{"compound": "HfTi2N2 (100)", "space_group": "No. 71", "system": "d_slab = 6.2 Å", "method": "MACE-MPA-0 (machine-learned potential)", "surface energy σ [J/m2]": 2.5}
{"compound": "Ti4NbAl11", "space_group": "P4mm", "system": "Ta substituting for Nb, 1 in 4", "method": "MS1", "remark": "doubtful: it includes the strain energy of another functional's geometry", "ΔE_sub [eV]": 0.3}